Simulation summary

Formula & Symmetry & System & Method & Result \\
\hline
wurtzite AlN & P63mc & Ge substituting for N, 1 in 24 & DFT-PBEsol & substitution energy 8.19 eV \\
Fe8Co & No. 139 & - & MS0 & density of states within about 0.4 eV of the Fermi level 0.727 states/eV per atom; spin polarisation near the Fermi level 26.80 %; largest spin moment on one atom 2.434 μB \\
Ba5AuAg4 & No. 123 & (110) facet, 5.6 Å thick layer & DFT-HSE06 & calculated band gap 0.00 eV \\
AgCu4Zn5 & No. 123 & - & r2SCAN+D3(BJ)-ATM & volume 12.9 Å³/atom \\
Mg3Cd2ZnS6 & No. 156 & neutral zinc vacancy (V_{Zn}), 48-site supercell, all Δμ = 0 relative to the elemental phases & DFT-r2SCAN & formation energy 4.71 eV \\
Ba3Bi4O12 & No. 204 & - & DFT-HSE06 & density of states within about 0.4 eV of the Fermi level 0.065 states/eV per atom \\
NiCuS4 & C2/c & sheet, 1 layer & rVV10 & calculated band gap 0.00 eV \\
Ca2Ta2O7 & No. 227 & - & GW (G₀W₀@HSE06) & calculated widest gap near the Fermi level 4.554 eV; calculated gap between filled and empty levels 4.554 eV \\